First-principles data

Pd2CuAl3 in P4/mmm
functional: r2SCAN+rVV10
mean atomic volume: 13.7 Å^3/atom

Sc2AsN in P4/mmm
functional: PBEsol
bulk elastic modulus: 123 GPa

CaRhZn5 in P4/mmm
functional: HSE06
formation enthalpy: -0.21 eV atom⁻¹

zinc blende CdTe, biaxially strained by +2% in the (110) plane, cell otherwise fixed
functional: DD-RSH-CAM
calculated band gap: 1.52 eV
observed: unstrained CdTe (β, F-43m): band gap = 1.44 eV (300 K)

AlSiCN in P3m1, pressure: 2 GPa
functional: r²SCAN
lowest Γ-point phonon frequency excluding acoustic modes (imaginary reported as negative): 258.3 cm^-1
Tr(κL)/3 at room temperature: 322.9 W/m-K
basal-plane (⊥ c) lattice thermal conductivity at room temperature: 358.6 W/m-K
c-axis component of the lattice thermal conductivity tensor at room temperature: 251.4 W/m-K
average lattice thermal conductivity of the isotopically pure crystal at room temperature: 333.6 W/m-K

Rh4Bi4Se3S in R3, +1.6% [11-20] uniaxial strain
functional: r²SCAN
unit cell dimension c: 10.92 Å
D_calc: 9.985 g/cm³
nearest-neighbor distance averaged over all atoms: 2.582 Å
minimum first-shell distance around Se: 2.546 Å
first-shell Se bond distance (max.): 2.755 Å
average transverse strain: -0.422 %

CdHgZn2Se4 in P3m1, at 2 GPa
functional: HSE06
volumetric change: -3.365 %

VRuPt2 in P4/mmm
functional: r2SCAN+rVV10
remark: doubtful
density of states N(E) averaged over approximately EF ± 0.2 eV: 0.714 states/eV per atom
Fermi-surface average of vF: 4.674 10⁵ m/s
spin polarization near the Fermi level: 30.93 %
maximum site-projected spin moment: 1.155 μB

Li2SiSeS2 in Cc
functional: HSE06
D_calc: 2.477 g/cm³
nearest-neighbor distance averaged over all atoms: 2.228 Å
cell parameter a: 6.627 Å
lattice parameter b: 11.94 Å
unit cell dimension c: 6.481 Å
conventional unit cell angle β: 104.7 deg

SrCaCu2Ga2 in P-3m1
functional: PBEsol
product of resistivity and electron mean free path along the c direction: 19.98 10⁻¹⁶ Ω m²

FeMo2Mn in F-43m
functional: r²SCAN
D_calc: 9.133 g/cm³
nearest-neighbor distance averaged over all atoms: 2.615 Å
cell parameter a: 6.038 Å
average nearest-neighbor distance at the 8-coordinate Fe site: 2.615 Å

W4C3 in R3m
functional: PBEsol
bulk elastic modulus: 369 GPa

Cd3Zn3S2Te4 in Cm, biaxially strained by +1.5% in the (001) plane, cell otherwise fixed
functional: Stillinger-Weber (force field)
energy difference ΔE with respect to the unstrained lattice: 5.338 meV/atom
average in-plane stress (tensile positive): 1.997 GPa

B2Al4N3As3 in P3m1
functional: HSE06
mean atomic volume: 13.4 Å^3/atom

SrGeSe2 in Cm
functional: r2SCAN0
calculated band gap: 2.61 eV

Sc4TiO4 in I4/m
functional: MACE-MPA-0 (machine-learned potential)
Voigt–Reuss–Hill shear modulus: 82.04 GPa
E_Hill: 208.9 GPa
second-order elastic constant C11: 244.7 GPa
second-order elastic constant C12: 111.9 GPa
second-order elastic constant C13: 99.94 GPa
second-order elastic constant C33: 268.7 GPa